DFT results

HSE06 hybrid DFT predicts that Ca6Pd5RhF24 (space group Fmmm) (remark: the magnetic order is undecided) has a largest atomic moment of 0.66 μB, a magnetisation of 0.02 T and a lead of parallel spins over the best other order of 0.0 meV per magnetic atom.
r²SCAN+U predicts that ordered Mg0.5Hg0.5NiO2 (space group P-3m1) has a largest atomic moment of 1.68 μB, a magnetisation of 0.00 T and a lead of parallel spins over the best other order of -4 meV per magnetic atom.
r2SCAN meta-GGA gives ordered NiGa0.5Al1.5O4 (space group P4122) a largest atomic moment of 1.63 μB, a magnetisation of 0.00 T and a lead of parallel spins over the best other order of -5 meV per magnetic atom.
r²SCAN+U gives Mn2F5 (space group P-1) a largest atomic moment of 4.11 μB and a magnetisation of 0.00 T.
r2SCAN meta-GGA gives FeAl3N4 (space group P3m1) a largest atomic moment of 3.32 μB, a magnetisation of 0.00 T and a lead of parallel spins over the best other order of -564 meV per magnetic atom.
r²SCAN+U predicts that CaMnAl2O6 (space group P21/c) has a largest atomic moment of 2.60 μB and a lead of parallel spins over the best other order of -5 meV per magnetic atom.
r²SCAN+U gives Cs4Cu5In2HfF24 (space group P-1) a largest atomic moment of 0.80 μB, a magnetisation of 0.02 T and a lead of parallel spins over the best other order of -19.9 meV per magnetic atom.
r²SCAN+U predicts that Ni2V2O7 (space group P21/c) (remark: the magnetic order is undecided) has a largest atomic moment of 1.69 μB, a magnetisation of 0.00 T and a lead of parallel spins over the best other order of -3 meV per magnetic atom.